Calculated properties

According to BLYP, a (100)-oriented surface of ZrIrPtZn in I-4m2, No. 119 (8.2 Å film) has a vacuum work function of 3.4 eV.

According to vdW-DF3-opt1, the (100) surface of Nb2CoSi2 in C2/m (8.4 Å film) has a vacuum work function of 4.2 eV.

According to r²SCAN, a (001) slab of MoIrAl (about 11 Å thick ({10-10} on the underlying hexagonal axes)) has a vacuum work function of 5.0 eV.

At the HSE level, a (110)-oriented surface of Mg3La4Sc in P4/mmm, No. 123 (11.0 Å film) (remark: doubtful: the cells may differ in a second way, such as a distortion that only some of them made, so their differences needn't come from the stated change) shows a vacuum work function of 2.8 eV.

According to HSE, a (100)-oriented surface of TaW4 in I4/m, No. 87 (10.7 Å film) has a vacuum work function of 4.4 eV.

At the GGA-PBEsol level, a (110)-oriented surface of Y2Cu2Ga in Cmmm, No. 65 (3.9 Å film) shows a vacuum work function of 3.1 eV.

At the r²SCAN level, a (010)-oriented surface of Ru2CoNiGe4 in Cm, No. 8 (7.5 Å film) shows a vacuum work function of 4.7 eV.

At the HSE level, a P dopant on a Se site (PSe) (next to 1 Nb and 2 Ti) in a sheet of Nb2TiSe6 (1 in 18) shows a vacuum work function of 5.1 eV.

At the HSE level, the (001) surface of Mg2IrZn2 in C2/c (13.2 Å film) shows a vacuum work function of 3.6 eV.

At the r²SCAN level, a (110)-oriented surface of Ti4Rh5Al in P4/mmm, No. 123 (4.1 Å film) shows a vacuum work function of 4.3 eV.

According to HSE, a (110) slab of Y3ScIn4 (about 10 Å thick, with Zn for the outermost In) has a vacuum work function of 3.5 eV.

At the GGA-PBEsol level, the (10-10) surface of La3Au2Ag3 in P-62m (12.9 Å film) shows a vacuum work function of 3.1 eV.

At the GGA-PBEsol level, the (001) surface of Mn in Pm-3n (11.5 Å film) (remark: doubtful) shows a vacuum work function of 3.9 eV. Experimentally, Mn (I-43m) has a work function of 4.1 eV (photoelectric).

At the GGA-PBEsol level, a (100)-oriented surface of Zr5Ru in C2/m, No. 12 (15.4 Å film) shows a vacuum work function of 3.5 eV.

At the DFT-LDA level, the (101) surface of CaSc4Zn5 in P4/mmm (13.2 Å film) shows a vacuum work function of 3.5 eV.

According to GGA-PBEsol, the (10-10) surface of SrNi2Ge in R-3m (9.4 Å film) has a vacuum work function of 3.7 eV.

At the r²SCAN level, the (11-20) surface of BaAuGa2 in R-3m (4.4 Å film) shows a vacuum work function of 3.5 eV.

At the HSE level, a (10-10)-oriented surface of V6Au in R-3, No. 148 (6.4 Å film) shows a vacuum work function of 4.3 eV.

According to HSE, a (10-10)-oriented surface of Y3PtPd2In3 in P-62m, No. 189 (13.1 Å film) has a vacuum work function of 3.4 eV.

According to HSE, a (100)-oriented surface of MoCoP in Pnma, No. 62 (11.5 Å film) has a vacuum work function of 5.0 eV.

According to GGA-PBEsol, a (100) slab of BaAg2GaGe (about 9 Å thick (on the ordered crystal's own axes)) has a vacuum work function of 3.6 eV.

At the GGA-PBEsol level, a (11-20)-oriented surface of Mo3Ru2Ni in P-6m2, No. 187 (4.1 Å film) shows a vacuum work function of 4.2 eV.

According to r²SCAN, the (11-20) surface of RbMoTeO6 in P312 (5.3 Å film) (remark: doubtful: the cell's symmetry or starting geometry may have kept it from a lower structure) has a vacuum work function of 5.1 eV.

At the r2SCAN+SOC level, a (100)-oriented surface of Sc5GeTe5 in C2/m, No. 12 (12.1 Å film) shows a vacuum work function of 4.0 eV.